ordered Ba0.5Sr0.5La2MgO5 (I422, tetragonal) | SevenNet-l3i5+D3(BJ) (machine-learned potential) | compression modulus: 107 GPa
Sn2CuNi3 (P6/mmm, hexagonal) | SevenNet-l3i5 (machine-learned potential) | compression modulus: 120 GPa
ordered Cd0.25Hg0.25Zn0.5S (R3m, rhombohedral) | MACE-MPA-0 (machine-learned potential) | compression modulus: 57 GPa
TaTi3N (Pm-3m, cubic) | MACE-MPA-0 (machine-learned potential) | compression modulus: 169 GPa
ordered Pd5Mg0.5Zn0.5 (C2/m, monoclinic) | DFT-PBEsol | compression modulus: 180 GPa
SnZnBaSi2 (I-4m2, tetragonal) | DFT-PBEsol | compression modulus: 59 GPa
AgZn2InS4 (I-42m) | SevenNet-0 (machine-learned potential) | compression modulus: 60 GPa
Nb3TiC2N2 (P4/mmm, tetragonal) | PET-OMat-S (machine-learned potential) | compression modulus: 279 GPa